First-principles data

compound & symmetry & case & theory & remark & result \\
\hline
NbMoSe$_2$Te$_2$ & P-6m2 & - & PBE+rVV10L & - & density of states N(E) averaged over approximately E$_F$ ± 0.4 eV 0.509 states/eV per atom \\
alpha-Ti & - & - & PBE & - & density of states N(E) averaged over approximately E$_F$ ± 0.4 eV 1.255 states/eV per atom \\
Cu$_5$AuSn$_2$ & Amm2 & - & PBEsol & - & density of states N(E) averaged over approximately E$_F$ ± 0.4 eV 0.269 states/eV per atom \\
Nb$_2$MoN$_3$ & P-6m2 & Ta$_\text{Nb}$, 1 in 8 & r2SCAN & - & density of states N(E) averaged over approximately E$_F$ ± 0.4 eV 0.303 states/eV per atom \\
Cu$_6$Ir$_3$Pt & P-6m2 & Pb$_\text{Pt}$, 14.3% Pb & PBEsol & - & density of states N(E) averaged over approximately E$_F$ ± 0.4 eV 0.802 states/eV per atom \\
Zr3NbMoWN6 & Cm & - & r2SCAN & - & density of states N(E) averaged over approximately E$_F$ ± 0.4 eV 0.275 states/eV per atom; Zr$_3$NbMo$_2$N$_6$–Zr$_3$NbW$_2$N$_6$ mixing energy (Cm endmembers as reference) 9.809 meV/atom \\
Zr$_3$MoC$_4$ & C2/m & Sc$_\text{Zr}$ (site 2 of 2), 8.33% Sc & SCAN & - & density of states N(E) averaged over approximately E$_F$ ± 0.4 eV 0.295 states/eV per atom \\
ordered Ta$_{0.5}$Nb$_{0.5}$Co$_2$ & F-43m & Nb$_\text{Ta}^{0}$, 24-atom cell & PBE & - & density of states N(E) averaged over approximately E$_F$ ± 0.4 eV 1.538 states/eV per atom; spin polarisation of the electronic states near the Fermi level -7.02 %; largest on-site spin moment 0.261 μB \\
NbWS$_4$ & P-6m2 & P$_\text{S}$ (next to 3 W), 1 in 16 & r2SCAN+rVV10 & doubtful & density of states N(E) averaged over approximately E$_F$ ± 0.4 eV 0.452 states/eV per atom \\
Ta$_9$FeCoS$_6$ & P-6 & - & PBEsol & doubtful & density of states N(E) averaged over approximately E$_F$ ± 0.4 eV 0.522 states/eV per atom \\
CsAg$_4$Se$_3$ & P4/mmm & Cl$_\text{Se}$ (4-fold site), 1 in 12 & vdW-DF-C09 & - & density of states N(E) averaged over approximately E$_F$ ± 0.4 eV 0.311 states/eV per atom \\
FeAl$_6$ & Cmcm & - & PBEsol & - & density of states N(E) averaged over approximately E$_F$ ± 0.4 eV 0.335 states/eV per atom \\
CSi$_2$ & P3m1 & C$_\text{Si}^{0}$ (next to 4 C), 24-atom cell & LDA & - & density of states N(E) averaged over approximately E$_F$ ± 0.4 eV 0.218 states/eV per atom \\
TiNi3-type ThPd3 & P63/mmc & neutral H interstitial, 32-atom cell & r2SCAN+SOC & - & density of states N(E) averaged over approximately E$_F$ ± 0.4 eV 0.209 states/eV per atom \\
PdPt5GeSi5 & P4mm & neutral Si vacancy (site 3 of 5), 48-atom cell & PBE & - & density of states N(E) averaged over approximately E$_F$ ± 0.4 eV 0.165 states/eV per atom \\
LaMn$_2$Si$_2$ & I4/mmm & Sb$_\text{Si}$, under -1.5% of biaxial strain in the (001) plane, 25% Sb & PBEsol & - & density of states N(E) averaged over approximately E$_F$ ± 0.4 eV 0.637 states/eV per atom; spin polarisation of the electronic states near the Fermi level -6.82 %; M$_{tot}$ per cell 6.984 μB; largest on-site spin moment 1.853 μB \\